Calculated properties

When a Ga dopant on a Si site in niobium disilicide (NbSi₂) (P6₂22) is calculated with RPBE on r2SCAN geometries (remark: not checked against measurements), the solution energy (against bulk Ga and bulk Si) is 0.45 eV. We ran PBEsol on r2SCAN geometries on a Sb dopant on a N site in hafnium(III) nitride (HfN) (Fm-3m) (chemical potentials bounded by the elemental phases or spontaneous vacancy formation, competing compounds not considered) (remark: not checked against measurements) and found that its solution energy (Hf-rich, Sb from bulk Sb) is 6.82 eV and its solution energy (N-rich, Sb from bulk Sb) is 8.71 eV. We ran PBEsol on rescaled r2SCAN geometries on F trapped at a vacancy of Ti in TiC (Fm-3m) (F next to 5 Ti and 2 C, host C displaced off the lattice sites, including the vacancy's formation, F taken from F2 gas, removed Ti referred to the pure element) (remark: not checked against measurements) and found that its solution energy (without zero-point energy) is 1.48 eV and its solution energy (with zero-point energy from r2SCAN) is 1.50 eV. We ran DFT-r2SCAN on a Zn dopant on a C site in tungsten monocarbide (WC) (P-6m2) (remark: not checked against measurements) and found that its solution energy (against bulk Zn and diamond) is 6.94 eV. We ran DD-PBE0 on r2SCAN geometries on an extra Ni atom in amorphous Si4O5N2 (charge -1, Fermi level at mid-gap, mean over cells' lowest sites) (remark: not checked against measurements; a learned potential made the glass) and found that its solution energy (against a free Ni atom) is -1.58 eV. We ran r2SCAN+rVV10 on rescaled r2SCAN geometries on oxygen trapped by the nickel vacancy in nickel monosilicide (NiSi) (Pnma) (O coordinated by 3 Si, vacancy formation energy included, O referenced to O₂ gas and removed Ni to elemental Ni) (remark: not checked against measurements) and found that its solution energy (without zero-point energy) is -0.15 eV and its solution energy (with zero-point energy from r2SCAN) is -0.11 eV. When a Mg dopant on a Nb site in niobium subnitride (Nb₂N) (P-31m) (chemical potentials bounded by the elemental phases or spontaneous vacancy formation, competing compounds not considered) is calculated with optB86b-vdW on r2SCAN geometries (remark: not checked against measurements), the solution energy (Nb-rich, Mg from bulk Mg) is 1.21 eV and the solution energy (N-rich, Mg from bulk Mg) is -0.37 eV. We ran optB86b-vdW on r2SCAN geometries on a vanadium dopant on a Si site in zirconium disilicide (ZrSi₂) (Cmcm) (most stable of the symmetry-inequivalent sites) (remark: not checked against measurements) and found that its solution energy (against bulk V and bulk Si) is 1.24 eV. We ran PBEsol on r2SCAN geometries on interstitial Au in Mo3Si (Pm-3n) (remark: not checked against measurements; it pushes an atom of Si off its site) and found that its solution energy (against bulk Au) is 7.25 eV. We ran rev-vdW-DF2 on r2SCAN+rVV10 geometries on one NH3 molecule in SiOₓ (amorphous, x = 1.75, cell formula Si₄₀O₇₀) (min.-energy site, 1 cell, d(center–nearest atom) = 2.29 Å in pristine glass, min. contact d(H···O) = 1.94 Å) (remark: not checked against measurements; the glass is a bond-switching model) and found that its solution energy (from the free gas, negative if bound) is -0.57 eV. When an extra Ir atom in amorphous Ta2O5 (charge 0, mean over cells' lowest sites) is calculated with HSE06 on r2SCAN geometries (remark: not checked against measurements; a learned potential made the glass), the solution energy (against a free Ir atom) is -2.88 eV. When interstitial Br in AuAl2 (Fm-3m) (most stable site, Br next to 4 Al and 1 Au, host Au displaced off the lattice sites, Br taken from Br2 gas) is calculated with r2SCAN+rVV10 on rescaled r2SCAN geometries (remark: not checked against measurements; the lowest interstitial has a host atom off its site, which may take a high barrier to reach; in the undisturbed crystal it would dissolve less, bind to vacancies much more strongly and perhaps move faster), the solution energy (without zero-point energy) is 2.81 eV and the solution energy (with zero-point energy from r2SCAN) is 2.82 eV. We ran DFT-r2SCAN on Ti on Nb's site in NbAl3 (I4/mmm) (remark: not checked against measurements) and found that its solution energy (against bulk Ti and bulk Nb) is 0.27 eV. We ran RPBE on r2SCAN geometries on an Ir dopant on an Al site in AlTi₂N (P6₃/mmc) (remark: not checked against measurements) and found that its solution energy (against bulk Ir and bulk Al) is -0.25 eV. When oxygen trapped by the tantalum vacancy in tantalum diboride (TaB₂) (P6/mmm) (O coordinated by 2 B, vacancy formation energy included, O referenced to O₂ gas and removed Ta to elemental Ta) is calculated with PBEsol on rescaled r2SCAN geometries (remark: not checked against measurements; the real crystal is probably full of vacancies, unlike this ideal one), the solution energy (without zero-point energy) is 1.14 eV and the solution energy (with zero-point energy from r2SCAN) is 1.20 eV. When interstitial Os in TiSi2 (Fddd) is calculated with optB86b-vdW on r2SCAN geometries (remark: not checked against measurements), the solution energy (against bulk Os) is 2.84 eV.